Calculated properties

[LAK on r2SCAN geometries] low-density a-InGaZnO4 (ρ = 5.24 g/cm³), In atom (bonded to 5 O; 2.68 Å from the defect) at an O vacancy holding one H (charge -1; as H on metal; the missing O was bonded to 1 In, 1 Ga and 1 Zn; nearest metals Zn at 1.5 Å, Ga at 1.9 Å, In at 2.2 Å, Zn at 2.7 Å and In at 3.1 Å) (remark: such values missed their lab check, which had only other elements; a learned potential made the glass; metals trap two of the electrons, and in HSE06 such forms are almost never as stable as charge +1; the sign means little, as η is near 1): ¹¹⁵In nuclear quadrupole coupling constant (C_Q) = 181 MHz
[LAK on r2SCAN geometries] amorphous In-Ga oxide (In:Ga = 2:1), In atom (bonded to 6 O at 2.09 to 2.47 Å), defect-free, quenched sample 1 (remark: such values missed their lab check, which had only other elements; a learned potential made the glass): ¹¹⁵In nuclear quadrupole coupling constant (C_Q) = -241 MHz
[r²SCAN] amorphous In-Ga-Zn oxide (In:Ga:Zn = 4:1:1), In atom (bonded to 6 O at 2.08 to 2.41 Å), defect-free, quenched sample 3 (remark: such values missed their lab check, which had only other elements; a learned potential made the glass): ¹¹⁵In nuclear quadrupole coupling constant (C_Q) = -128 MHz, asymmetry parameter of the nuclear quadrupole interaction = 0.49
[r²SCAN] amorphous ternary oxide containing indium and zinc in a mole ratio of 1 to 3, In atom (bonded to 5 O; 2.99 Å from the defect) at an O vacancy holding one H (charge -1; as H on metal; the missing O was bonded to 3 In and 1 Zn; nearest metals In at 1.7 Å, Zn at 2.0 Å, Zn at 2.2 Å, Zn at 2.7 Å and Zn at 3.0 Å) (remark: such values missed their lab check, which had only other elements; a learned potential made the glass; it may ionize in a larger cell; metals trap two of the electrons, and in HSE06 such forms are almost never as stable as charge +1): ¹¹⁵In nuclear quadrupole coupling constant (C_Q) = 175 MHz, asymmetry parameter of the nuclear quadrupole interaction = 0.73
[HSE06 on r2SCAN geometries] am-In2O3, In atom (bonded to 6 O at 2.10 to 2.35 Å), non-defective cell, melt-quench realization 2 (remark: such values missed their lab check, which had only other elements; a learned potential made the glass): ¹¹⁵In nuclear quadrupole coupling constant (C_Q) = -252 MHz
[HSE06 on r2SCAN geometries] In-Ga-Zn oxide (amorphous, 2:1:1 metal atomic ratio), In atom (bonded to 6 O; 3.92 Å from the defect) at interstitial H (charge -1; as a hydroxyl; nearest metals Ga at 2.4 Å, In at 2.5 Å, In at 2.6 Å, Zn at 2.7 Å and In at 3.0 Å) (remark: such values missed their lab check, which had only other elements; a learned potential made the glass; it may ionize in a larger cell; metals trap two of the electrons, and in HSE06 such forms are almost never as stable as charge +1): ¹¹⁵In nuclear quadrupole coupling constant (C_Q) = -236 MHz
[LAK on r2SCAN geometries] amorphous In-Zn oxide (In:Zn = 1:1), In atom (bonded to 5 O; 2.36 Å from the defect) at an O vacancy (charge 0; the missing O was bonded to 4 In; nearest metals In at 1.9 Å, In at 2.1 Å, In at 2.2 Å, In at 2.4 Å and Zn at 3.5 Å) (remark: such values missed their lab check, which had only other elements; a learned potential made the glass; it may ionize in a larger cell): ¹¹⁵In nuclear quadrupole coupling constant (C_Q) = 157 MHz